DFT results

* MoP (P-6m2), free-standing 3.02 nm thick (0001) film, 19 atomic layers, both faces P-terminated, 300 K, current along [11-20]: DFT (r2SCAN) (remark: not checked against measurements) ballistic conductance per width (Fermi level shifted by -0.2 eV) 20.0 G₀/nm, ballistic conductance per width (Fermi level shifted by -0.1 eV) 19.6 G₀/nm, ballistic conductance per width (Fermi level shifted by +0.1 eV) 22.5 G₀/nm, ballistic conductance per width (Fermi level shifted by +0.2 eV) 22.9 G₀/nm
* iridium (Fm-3m), free-standing 1.78 nm thick (111) film, 8 atomic layers thick, top surface covered by an ordered hydrogen overlayer at 7.8 atoms nm⁻², T = 300 K, current ∥ [10-1]: PBEsol + non-self-consistent spin-orbit coupling on rescaled r²SCAN geometries (remark: not checked against measurements) ballistic conductance per width (Fermi level shifted by -0.2 eV) 31.2 G₀/nm, ballistic conductance per width (Fermi level shifted by -0.1 eV) 30.4 G₀/nm, ballistic conductance per width (Fermi level shifted by +0.1 eV) 29.5 G₀/nm, ballistic conductance per width (Fermi level shifted by +0.2 eV) 29.1 G₀/nm
* TaP (I41md), free-standing 0.66 nm thick (100) film, 4 atomic layers, 300 K, current along [001]: RPBE on rescaled r²SCAN geometries (remark: not checked against measurements) ballistic conductance per width 1.94 G₀/nm, ballistic conductance per cross-sectional area 0.224 ×10¹⁵ S/m², ratio to the bulk's ballistic conductance per area 9.38, ratio to the bulk's conductivity (at the same constant relaxation time) 6.75
* ruthenium aluminide (Pm-3m), free-standing 1.05 nm thick (110) film, 5-monolayer film, J ∥ [1-10], 300 K: PBEsol on rescaled r²SCAN geometries (remark: not checked against measurements; functionals differ widely on its moments) ballistic conductance per width (Fermi level shifted by -0.2 eV) 14.0 G₀/nm, ballistic conductance per width (Fermi level shifted by -0.1 eV) 14.2 G₀/nm, ballistic conductance per width (Fermi level shifted by +0.1 eV) 11.0 G₀/nm, ballistic conductance per width (Fermi level shifted by +0.2 eV) 8.92 G₀/nm
* cobalt disilicide (Fm-3m), free-standing 1.24 nm thick (100) film, thickness 9 atomic layers, two Si-terminated surfaces, plus an ordered top-side F adlayer, areal density 7.1 at./nm², T = 300 K, I ∥ [001]: RPBE on rescaled r²SCAN geometries (remark: not checked against measurements) ballistic conductance per width 12.3 G₀/nm, ballistic conductance per cross-sectional area 0.758 ×10¹⁵ S/m², ratio to the bulk's ballistic conductance per area 0.962, ratio to the bulk's conductivity (at the same constant relaxation time) 0.729, ratio to the clean film's ballistic conductance (along the same crystal direction) 0.827
* rhodium (Fm-3m), free-standing 0.66 nm thick (111) film, 3 atomic layers thick, top surface covered by an ordered hydrogen overlayer at 8 atoms nm⁻², T = 300 K, current ∥ [1-21]: RPBE on rescaled r²SCAN geometries (remark: not checked against measurements; functionals differ widely on its moments) ballistic conductance per width 15.2 G₀/nm, ballistic conductance per cross-sectional area 1.77 ×10¹⁵ S/m², ratio to the bulk's ballistic conductance per area 0.783, ratio to the bulk's conductivity (at the same constant relaxation time) 0.502, ratio to the clean film's ballistic conductance (along the same crystal direction) 0.893
* Cu (Fm-3m), free-standing 1.45 nm thick (111) film, 7 atomic layers, 300 K, current along [1-21]: PBEsol on rescaled r²SCAN geometries (remark: not checked against measurements) ballistic conductance per width (Fermi level shifted by -0.2 eV) 20.4 G₀/nm, ballistic conductance per width (Fermi level shifted by -0.1 eV) 20.8 G₀/nm, ballistic conductance per width (Fermi level shifted by +0.1 eV) 21.2 G₀/nm, ballistic conductance per width (Fermi level shifted by +0.2 eV) 21.1 G₀/nm
* niobium (Im-3m), free-standing 1.83 nm thick (100) film, 11-monolayer film, J ∥ [011], 300 K: RPBE on rescaled r²SCAN geometries (remark: not checked against measurements) ballistic conductance per width 26.4 G₀/nm, ballistic conductance per cross-sectional area 1.11 ×10¹⁵ S/m², ratio to the bulk's ballistic conductance per area 0.608, ratio to the bulk's conductivity (at the same constant relaxation time) 0.509
* nickel monosilicide (Pnma), free-standing 1.84 nm thick (010) film, 11 atomic layers thick, top surface covered by an ordered hydrogen overlayer at 3.5 atoms nm⁻², T = 300 K, current ∥ [001]: DFT (r2SCAN) (remark: not checked against measurements) ballistic conductance per width (Fermi level shifted by -0.2 eV) 8.20 G₀/nm, ballistic conductance per width (Fermi level shifted by -0.1 eV) 8.20 G₀/nm, ballistic conductance per width (Fermi level shifted by +0.1 eV) 7.57 G₀/nm, ballistic conductance per width (Fermi level shifted by +0.2 eV) 7.44 G₀/nm
* Al3Sc (Pm-3m), free-standing 0.71 nm thick (111) film, 3 atomic layers, with 3.5 N atoms/nm² adsorbed in an ordered layer on the top face, 300 K, current along [1-21]: PBEsol on rescaled r²SCAN geometries (remark: not checked against measurements) ballistic conductance per width (Fermi level shifted by -0.2 eV) 4.13 G₀/nm, ballistic conductance per width (Fermi level shifted by -0.1 eV) 4.04 G₀/nm, ballistic conductance per width (Fermi level shifted by +0.1 eV) 3.50 G₀/nm, ballistic conductance per width (Fermi level shifted by +0.2 eV) 3.64 G₀/nm
* rhodium aluminide (Pm-3m), free-standing 1.05 nm thick (110) film, 5 atomic layers thick, top surface covered by an ordered fluorine overlayer at 8 atoms nm⁻², T = 300 K, current ∥ [001]: RPBE on rescaled r²SCAN geometries (remark: not checked against measurements) ballistic conductance per width 7.95 G₀/nm, ballistic conductance per cross-sectional area 0.577 ×10¹⁵ S/m², ratio to the bulk's ballistic conductance per area 1.20, ratio to the bulk's conductivity (at the same constant relaxation time) 0.829, ratio to the clean film's ballistic conductance (along the same crystal direction) 0.882
* molybdenum (Im-3m), free-standing 1.73 nm thick (100) film, 11-monolayer film, J ∥ [001], 300 K: PBEsol + non-self-consistent spin-orbit coupling on rescaled r²SCAN geometries (remark: not checked against measurements) ballistic conductance per width (Fermi level shifted by -0.2 eV) 15.8 G₀/nm, ballistic conductance per width (Fermi level shifted by -0.1 eV) 17.0 G₀/nm, ballistic conductance per width (Fermi level shifted by +0.1 eV) 19.9 G₀/nm, ballistic conductance per width (Fermi level shifted by +0.2 eV) 21.2 G₀/nm